{"compound": "RbPd(SO4)2", "space_group": "P-1", "method": "r2SCAN meta-GGA", "valence band effective density of states Nv at 300 K [per cm³]": 6e+20, "spacing between the uppermost valence band and the next one of like spin [eV]": 0.24, "separation of the valence-band edges of the two spin channels [eV]": 0.07}
{"compound": "Tl2Sc2Gd2O", "space_group": "I4/mmm", "method": "r2SCAN meta-GGA", "magnitude of ms(Gd) with SOC [μB]": 7.04}
{"compound": "Y6Si2Se3S", "space_group": "C2/m", "method": "r2SCAN meta-GGA", "volume-normalized absorption cross section of a small nanosphere in water (400–700 nm) [μm²/μm³]": 18, "volume-normalized absorption cross section of a small nanosphere in water (700–1350 nm) [μm²/μm³]": 13}
{"compound": "InAgRb2Cl6", "space_group": "R-3", "method": "r2SCAN+rVV10", "valence-band separation Ev1 − Ev2 [eV]": 0.00}
{"compound": "Y5SrSe6", "space_group": "C2/m", "method": "r2SCAN+rVV10", "cell volume per atom [Å³ per atom]": 24.4}
{"compound": "Rb2PbF6", "space_group": "P-3m1", "method": "r2SCAN meta-GGA", "electric field gradient Vzz at Rb [×10²¹ V/m²]": -1.73, "EFG asymmetry parameter η at the Rb site": 0.00, "absolute value of the nuclear quadrupole coupling constant of rubidium [MHz]": 5.58, "Rb NQR frequency ν_NQR (highest line) [MHz]": 2.79, "electric field gradient Vzz at Pb [×10²¹ V/m²]": 9.97, "EFG asymmetry parameter η at the Pb site": 0.00}
{"compound": "Mg2Pt5ZnB2", "space_group": "P4/mbm", "method": "r2SCAN meta-GGA", "worst-axis resistivity scaling figure of merit ρ0 × λ [×10⁻¹⁶ Ω m²]": 23.6}
{"compound": "cadmium telluride (CdTe)", "space_group": "R-3m", "method": "r2SCAN+rVV10", "valence-band separation Ev1 − Ev2 [eV]": 0.00}
{"compound": "Mg2RuZn6", "space_group": "C2/m", "method": "r2SCAN meta-GGA", "electric field gradient Vzz at Mg [×10²¹ V/m²]": 1.73, "EFG asymmetry parameter η at the Mg site": 0.12, "absolute value of the nuclear quadrupole coupling constant of magnesium [MHz]": 8.31, "Mg NQR frequency ν_NQR (highest line) [MHz]": 2.48, "electric field gradient Vzz at Ru [×10²¹ V/m²]": -3.04, "EFG asymmetry parameter η at the Ru site": 0.32}
{"compound": "AgAu2Cd4", "space_group": "R-3m", "method": "r2SCAN meta-GGA", "average Bader volume of Ag [Å3]": 18.1, "average Bader volume of Au [Å3]": 23.8, "average Bader volume of Cd [Å3]": 19.3}
{"compound": "MnZnF5", "space_group": "P21/c", "method": "r2SCAN+U", "electron effective mass mn* (density of states) [m₀]": 4.3, "effective conduction band density of states (300 K) [per cm³]": 2.3e+20, "energy separation to the next conduction band of the same spin [eV]": 0.11, "hole effective mass mp* [m₀]": 28, "density of states effective mass of holes [m₀]": 17, "valence band effective density of states Nv at 300 K [per cm³]": 1.8e+21}
{"compound": "LaPd2Al5", "space_group": "Immm", "method": "r2SCAN meta-GGA", "minimum Pd–Al interatomic distance [angstrom]": 2.39, "minimum La–Pd interatomic distance [angstrom]": 3.30}
{"compound": "ordered Ba0.5Sr0.5Ge2", "space_group": "Immm", "method": "r2SCAN meta-GGA", "worst-axis resistivity scaling figure of merit ρ0 × λ [×10⁻¹⁶ Ω m²]": 44.2}
{"compound": "clinopyroxene-type lithium metavanadate", "method": "r2SCAN meta-GGA", "electric field gradient Vzz at V [×10²¹ V/m²]": -3.24, "EFG asymmetry parameter η at the V site": 0.80, "absolute value of the nuclear quadrupole coupling constant of vanadium [MHz]": 4.07, "V NQR frequency ν_NQR (highest line) [MHz]": 0.813}
{"compound": "U4Ba3O12", "space_group": "C2/m", "method": "HSE06 hybrid DFT", "calculated VBM–CBM gap [eV]": 2.32}
{"compound": "Zn2Pt5Mg", "space_group": "I4/mmm", "method": "r2SCAN meta-GGA", "bare conduction-electron plasma energy Ep [eV]": 3.66, "smallest eigenvalue of the unscreened plasma frequency tensor [eV]": 3.32, "localised surface plasmon Q factor (−ε1/ε2) for 633 nm light": 0.15, "opaque-surface solar absorptance α_sol [%]": 36, "visible transmittance T_vis at a film thickness of 10 nm [%]": 16, "hyperbolic window width [eV]": 0.00}